First-principles data

α-PbO2 phase of TiO2 with 1 Gd substituting for Ti and 1 F for O per 16-formula-unit cell, fully optimized lattice, most stable atomic arrangement found | PBEsol (remark: the same calculation in r2SCAN+rVV10 missed its lab check; the rutile cell can't hold a distortion that may lower it; the α-PbO2-type cell is partly reconstructed; these methods wrongly put other TiO2 phases below rutile; the α-PbO2-type cell's phonons weren't tested) | energy difference ΔE relative to the rutile structure -36.4 meV per formula unit
α-PbO2-type TiO2 with 1 Lu for Ti and 1 F for O in 16 formula units, lowest arrangement found, stress-free | LDA (remark: the same calculation in r2SCAN+rVV10 missed its lab check; the rutile cell can't hold a distortion that may lower it; these methods wrongly put other TiO2 phases below rutile; the α-PbO2-type cell's phonons weren't tested) | energy difference ΔE relative to the rutile structure -34.0 meV per formula unit
anatase TiO2 with 1 Y for Ti and 1 Sb for Ti in 16 formula units, lowest arrangement found, stress-free | r2SCAN+rVV10 (remark: this method missed its lab check; the rutile cell can't hold a distortion that may lower it; these methods wrongly put other TiO2 phases below rutile) | energy difference ΔE relative to the rutile structure 25.1 meV per formula unit
dysprosium- and fluorine-doped TiO2 anatase (1 Dy in place of titanium and 1 F in place of oxygen in 16 formula units), fully optimized lattice, most stable atomic arrangement found | r2SCAN+rVV10 (remark: this method missed its lab check; the rutile cell can't hold a distortion that may lower it; these methods wrongly put other TiO2 phases below rutile) | energy difference ΔE relative to the rutile structure -7.5 meV per formula unit
(Er, H) co-doped anatase TiO2 (1 Er_Ti + 1 H_i in 16 f.u.), fully optimized lattice, most stable atomic arrangement found | HSE06 on r2SCAN+rVV10 geometries (remark: the same calculation in r2SCAN+rVV10 missed its lab check; the rutile cell can't hold a distortion that may lower it; the frozen 4f shell biases this method; these methods wrongly put other TiO2 phases below rutile) | energy difference ΔE relative to the rutile structure -81.4 meV per formula unit
α-PbO2-type TiO2 with 1 Sr substituted for Ti and 1 O vacancy per 12 formula units, fully optimized lattice, most stable atomic arrangement found | PBEsol (remark: the same calculation in r2SCAN+rVV10 missed its lab check; the rutile cell is probably only metastable; the rutile cell is partly reconstructed; the rutile cell can't hold a distortion that may lower it; the α-PbO2-type cell is partly reconstructed; these methods wrongly put other TiO2 phases below rutile; the α-PbO2-type cell's phonons weren't tested) | energy difference ΔE relative to the rutile structure -21.3 meV per formula unit
anatase-phase TiO2 with vanadium substituting for 4 of the titanium atoms and 1 titanium vacancy in 16 formula units, fully optimized lattice, most stable atomic arrangement found | r2SCAN+rVV10 (remark: this method missed its lab check; these methods wrongly put other TiO2 phases below rutile) | energy difference ΔE relative to the rutile structure -17.0 meV per formula unit